Computed values

| Crystal | Symmetry | Case | Functional | Result |
|---|---|---|---|---|
| Tl2LaSbS4 | P1 | spin-paired calculation | r²SCAN+rVV10 | V/N 26 Å3/atom |
| HfNb4C4N | I4/mmm | spin-orbit: if heavy | Eliashberg theory (on r²SCAN's linear response, with PBEsol's spin-orbit correction) | coherence length ξ of the defect-free superconductor from r2SCAN, with any correction for spin-orbit interaction 17 nm; spread of the SC gap Δ(k) over the FS (r2SCAN, incl. any SOC correction) 28 %; electron–phonon coupling constant times mean square phonon energy (r2SCAN, including any spin–orbit correction) 1594 meV² |